* Ni3Zr on amorphous SiO2: r²SCAN (remark: a learned potential made the glass) eWF 3.94 eV, work function of the separated electrode 3.96 eV, unrelaxed W_sep 1.16 J/m^2
* HfNI/antimonene van der Waals heterostructure: r2SCAN+rVV10 interlayer binding energy 12.5 meV/Å², interlayer separation 3.86 Å, potential step due to the interface dipole -0.145 eV
* AgMg(110) coating on ZrC(110) (rock salt type): r2SCAN+rVV10 interface spacing 2.13 Å
* Fd-3m ZnGa2O4(100) on I-43d Th3P4(100): r2SCAN+rVV10 with HSE06 band edges ΔE_v (ZnGa2O4 relative to Th3P4) -3.70 eV, ΔE_c (ZnGa2O4 relative to Th3P4) 0.176 eV
* CaHCl(001) (P4/nmm)/CuGaSe2(101) (I-42d) stack, fit 2: r2SCAN+rVV10 with HSE06 band edges ΔE_v (CaHCl relative to CuGaSe2) -1.63 eV, ΔE_c (CaHCl relative to CuGaSe2) 1.93 eV
* Fddd Sc2Se3(001) on P4bm Ba2TiSi2O8(110): r2SCAN+rVV10 work of separation 1.21 J/m^2, shortest nearest-neighbor distance across the interface 1.98 Å, interface dipole potential step ΔV 1.02 eV
* BaSnS3 in P21/c: r2SCAN+rVV10 shear modulus G 12 GPa, Young modulus 31 GPa
* TaB2(10-12) (P6/mmm)/Ag2ZnSiS4(010) (Pc) interface: r2SCAN+rVV10 shortest nearest-neighbor distance across the interface 2.23 Å, interface dipole potential step ΔV -0.874 eV
* CaTc deposited on a-HfO2: r²SCAN (remark: a learned potential made the glass; this method failed a lab check: effective work function on HfO₂) eWF 3.24 eV
* Pm-3m YZn(111) on Pnma ScAlO3(110), fit 3: r2SCAN+rVV10 (remark: this method failed a lab check: work of separation) work of separation 2.01 J/m^2
* Ti2AlN(0001) (P63/mmc)/GeO2(100) (P42/mnm) interface, fit 3: r2SCAN+rVV10 shortest nearest-neighbor distance across the interface 1.91 Å, interface dipole potential step ΔV -0.748 eV
* AgGaS2(110) (I-42d) contacted by Al(100) (Fm-3m), fit 4: r2SCAN+rVV10 with HSE06 band edges (remark: this method failed a lab check: a barrier's change between two metals on one substrate) Schottky barrier height for electrons 0.561 eV, Schottky barrier height for holes 1.71 eV